Calculated properties

At the DFT-LDA level, a neutral Cl vacancy (V_Cl) (1-fold site) in manganese tetrachloride [P2/c] (30 atoms per supercell) shows a net spin moment of the cell of 19 μB and a largest spin moment on one atom of 3.833 μB.

According to DFT (PBEsol), In2Al3PAs4 [Imm2] has a theoretical widest gap near the Fermi level of 1.001 eV and a theoretical gap between filled and empty levels of 1.001 eV.